{"formula": "beta-Si3N4 (0001) (clean surface)", "case": "surface N atom (bonded to 2 Si, and to Al of the adsorbate; 0.4 Å below the adsorbate-free surface's top heavy atom; one of 3 alike) beside reacted AlMe2(OiPr) (split into Al (on N), 2 × CH3 (on Si) and C3H7O (on Si)), surface concentration Γ = 0.67 nm⁻²", "xc": "HSE06 ΔSCF on r²SCAN+rVV10 geometries", "remark": "its lab check passed, but had no case like this; the surface is metastable, as it has a lower form; other products may be lower", "core-level N 1s binding energy (from the vacuum level of the adsorbate-free surface, calibrated to one measured line) [eV]": 402.45, "core-level N 1s binding-energy shift (relative to the substrate's own line) [eV]": -0.21}